Calculated properties

Formula & System & Theory & Remark & Energy cost of moving the N atom from the film into the electrode [eV] \\
\hline
a shorted capacitor of wurtzite Al0.67Sc0.33N (0001) between Ta-ended TaN(111) electrodes & 8 cation planes thick, ordered alloy with zigzag chains of the rarer cation, rock-salt TaN strained to fit the film, abrupt single-domain model, polarized from bottom to top, with one N moved from the film's outermost layer into the electrode at the top interface, one per 55 Å², neutral cell & RPBE on r²SCAN+rVV10 geometries & not checked against measurements; the electrode is strained by up to 5.4%; an electrode reconstructed; the defect may be spread over several sites & 1.99 \\